DFT results

At the r2SCAN shifted to the HSE06 gap level, Fr3BiF7 (space group Cm) shows a refractive index at 589 nm (at 19° from a) of 1.61, a refractive index at 589 nm (at 60° from c) of 1.63 and a refractive index at 589 nm (along b) of 1.63.
According to r2SCAN shifted to the HSE06 gap, GaH₂O₆Pu (space group P1̄) has a refractive index at 589 nm (at 53° from b) of 1.92, a refractive index at 589 nm (at 18° from a) of 2.39 and a refractive index at 589 nm (at 3° from c) of 2.44.
According to r2SCAN shifted to the HSE06 gap, hocartite (Ag₂FeS₄Sn) has a refractive index at 589 nm (across c) of 3.21 and a refractive index at 589 nm (along c) of 2.89.
At the r2SCAN shifted to the HSE06 gap level, F₅KNaNbO (space group Pna2₁) shows a refractive index at 589 nm (along a) of 1.58, a refractive index at 589 nm (along b) of 1.51 and a refractive index at 589 nm (along c) of 1.48.